Computed values

With rev-vdW-DF2//r²SCAN+rVV10, we obtain for MoCl5 adsorbed on a full inhibitor layer of thiophene (bound by thiophene → C4H3S* + ½ H2; 3.9 per nm²), less one molecule per cell, on bare TiN(100) (1.78 nm² cell) (remark: not checked against measurements; its electronic state is in doubt) an adsorption energy for molecular (undissociated) adsorption, negative if favourable of -3.25 eV. Calculations on HfI4 adsorbed on a full inhibitor layer of trimethoxy(propyl)silane (bound by Si(nPr)(OMe)3 + H* → SiC5H13O2* + CH4O; 2.5 per nm²) on amorphous HfO₂ surface bearing 6.7 OH groups per nm² (A = 1.19 nm² per cell) with rev-vdW-DF2//r²SCAN+rVV10 (remark: not checked against measurements; one patch of a glass that a learned potential made) yield an adsorption energy for molecular (undissociated) adsorption, negative if favourable of -0.48 eV. With ωB97M-V//r²SCAN+rVV10, we obtain for H2 adsorbed on a full inhibitor layer of (dimethylamino)trimethylsilane (bound by SiMe3(NMe2) + H* → SiC3H9* + C2H7N; 2.0 per nm²) on β-Si₃N₄(0001) with surface group densities of 6.0 nm⁻² (OH) and 6.0 nm⁻² (NH) (A = 1.50 nm² per cell) (remark: r2SCAN+rVV10 missed its lab check on layers' densities and losses; the slab has a lower form) an adsorption energy for molecular (undissociated) adsorption, negative if favourable of -0.03 eV. With optB88-vdW//r²SCAN+rVV10, we obtain for tetrakis(dimethylamido)hafnium adsorbed on a full inhibitor layer of bis(dimethylamino)dimethylsilane (bound by SiMe2(NMe2)2 → SiC6H17N2* + ½ H2; 1.9 per nm²) on bare Ru(0001) (1.57 nm² cell) (remark: not checked against measurements) an adsorption energy for molecular (undissociated) adsorption, negative if favourable of -0.88 eV. Calculations on tetrakis(dimethylamido)hafnium adsorbed on a full inhibitor layer of hexafluoroacetylacetone (enol) (bound by Hhfac → C5HO2F6* + ½ H2; 2.7 per nm²), less one molecule per cell, on bare Cu(111) surface (A = 1.48 nm² per cell) with optB88-vdW//r²SCAN+rVV10 (remark: not checked against measurements; the inhibitors move aside, over an unknown barrier) yield an adsorption energy for molecular (undissociated) adsorption, negative if favourable of -1.31 eV. With r²SCAN+rVV10, we obtain for trimethylaluminium adsorbed on a full inhibitor layer of acetic acid (bound by AcOH + OH* → C2H3O2* + H2O; 5.4 per nm²), less one molecule per cell, on amorphous Al₂O₃ surface bearing 7.2 OH groups per nm² (A = 1.11 nm² per cell) (remark: not checked against measurements; one patch of a glass that a learned potential made; the reference layer relaxed to a lower form; the slab has a lower form) an adsorption energy for molecular (undissociated) adsorption, negative if favourable of -1.50 eV. Calculations on bis(cyclopentadienyl)ruthenium adsorbed on a full inhibitor layer of bis(dimethylamino)dimethylsilane (bound by SiMe2(NMe2)2 + H* → SiC4H12N* + C2H7N; 0.7 per nm²) on methyl-terminated amorphous SiO₂ with residual OH (2.8 Si-CH₃ and 1.4 OH per nm²), a model of SiOCH (A = 1.45 nm² per cell) with r²SCAN+rVV10 (remark: not checked against measurements; one patch of a glass that a learned potential made; the slab may have a lower form) yield an adsorption energy for molecular (undissociated) adsorption, negative if favourable of -0.62 eV. Calculations on acetic acid adsorbed on AlN(0001) slab in which three of every four top aluminum atoms carry NH₂ and the fourth carries NH₃ (A = 1.00 nm² per cell) with rev-vdW-DF2//r²SCAN+rVV10 (remark: not checked against measurements; the polar slab has an unscreened field) yield an adsorption energy for molecular (undissociated) adsorption, negative if favourable of -0.54 eV. With rev-vdW-DF2//r²SCAN+rVV10, we obtain for tetrakis(ethylmethylamido)hafnium adsorbed on a full inhibitor layer of bis(dimethylamino)dimethylsilane (bound by SiMe2(NMe2)2 → SiC4H12N* + C2H6N*; 1.3 per nm²), less one molecule per cell, on bare W(110) surface (A = 1.48 nm² per cell) (remark: not checked against measurements) an adsorption energy for molecular (undissociated) adsorption, negative if favourable of -1.73 eV. With HSE06-D3(BJ)//r²SCAN+rVV10, we obtain for butylphosphonic acid adsorbed on amorphous Ta₂O₅ surface bearing 4.7 OH groups per nm² (A = 1.27 nm² per cell) (remark: not checked against measurements; one patch of a glass that a learned potential made; the slab has a lower form) an adsorption energy for molecular (undissociated) adsorption, negative if favourable of -2.28 eV. Calculations on tricarbonyl(trimethylenemethane)ruthenium adsorbed on a full inhibitor layer of butylphosphonic acid (bound by BuPO3H2 + OH* → PC4H10O3* + H2O; 1.4 per nm²) on amorphous WO₃ with 4.1 OH/nm² (model of the native oxide on W) (A = 1.46 nm² per cell) with HSE06-D3(BJ)//r²SCAN+rVV10 (remark: not checked against measurements; one patch of a glass that a learned potential made) yield an adsorption energy for molecular (undissociated) adsorption, negative if favourable of -0.83 eV. With rev-vdW-DF2//r²SCAN+rVV10, we obtain for methylsilane adsorbed on Cl-covered Si₀.₅Ge₀.₅(100)-(2×1) in which both atoms of every dimer carry one Cl each (A = 1.22 nm² per cell) (remark: not checked against measurements; one random arrangement of the alloy) an adsorption energy for molecular (undissociated) adsorption, negative if favourable of -0.18 eV. Calculations on HfI4 adsorbed on bare Pt(111) surface (A = 1.07 nm² per cell) with RPBE//r²SCAN+rVV10 (remark: not checked against measurements; its electronic state is in doubt) yield an adsorption energy for molecular (undissociated) adsorption, negative if favourable of -1.37 eV. Calculations on MoOCl4 adsorbed on a full inhibitor layer of butanethiol (bound by BuSH → C4H9S* + ½ H2; 5.9 per nm²) on bare Mo(110) surface (A = 1.54 nm² per cell) with rev-vdW-DF2//r²SCAN+rVV10 (remark: not checked against measurements; it binds more strongly between the inhibitors; the adsorbed precursor is ionized, so this holds only at about one per cell) yield an adsorption energy for molecular (undissociated) adsorption, negative if favourable of -1.63 eV. Calculations on H2 adsorbed on a full inhibitor layer of acetic acid (bound by AcOH + OH* → C2H3O2* + H2O; 5.6 per nm²) on native copper oxide modeled as Cu₂O(100) with 5.6 bridging OH nm⁻² (A = 1.43 nm² per cell) with HSE06-D3(BJ)//r²SCAN+rVV10 (remark: r2SCAN+rVV10 missed its lab check on layers' densities and losses; the reference surface relaxed to a lower form) yield an adsorption energy for molecular (undissociated) adsorption, negative if favourable of -0.04 eV. With HSE06-D3(BJ)//r²SCAN+rVV10, we obtain for tetrakis(dimethylamido)hafnium adsorbed on a full inhibitor layer of aniline (bound by aniline + OH* → C6H6N* + H2O; 3.6 per nm²) on (0001) surface of wurtzite CoO bearing 5.7 bridging OH groups per square nanometre, representing cobalt native oxide (A = 1.40 nm² per cell) (remark: not checked against measurements) an adsorption energy for molecular (undissociated) adsorption, negative if favourable of -0.87 eV.